SnAuLa (P6₃mc)
functional: DFT (PBE)
formation energy: -0.88 eV per atom

AlTi₃Ge (Pm-3m)
functional: DFT (PBEsol)
formation energy: 0.25 eV per atom

Li₂NaF₃ (Immm)
functional: DFT (PBEsol)
formation energy: -2.84 eV per atom

W₂Ta (P-3m1)
functional: r2SCAN meta-GGA
formation energy: -0.08 eV per atom